crystal	symmetry	functional	result
MgHfSb	I4/mmm	DFT (r2SCAN)	shear modulus of elasticity 41 GPa; E-modulus 104 GPa
Th2S3-type Ti2O3	-	hybrid DFT (HSE06)	computed lowest direct bandgap 0.96 eV